Calculated properties

Task: estimate the r2SCAN ΔSCF on r2SCAN+rVV10 geometries result for a C atom (in C6H20AlN3; bonded to 3 H and N; C-N 1.49 Å; one of 4 alike) of reacted Al(NMe2)3 (turned into C6H20AlN3 (with H2 from the slab, on O)) on a-SiO2 with OH coverage of 4.1 nm⁻² (at a coverage of 0.69/nm²) (remark: not checked against measurements; one small patch, and a learned potential made the glass; the surface is metastable, as it has a lower form; other products may be lower).
Answer: core-level C 1s binding-energy shift (relative to C bonded to 3 H and N in gaseous Al(NMe2)3) 0.82 eV, initial-state part of the C 1s shift (relative to C bonded to 3 H and N in gaseous Al(NMe2)3) 1.56 eV and final-state (screening) part of the C 1s shift (relative to C bonded to 3 H and N in gaseous Al(NMe2)3) -0.74 eV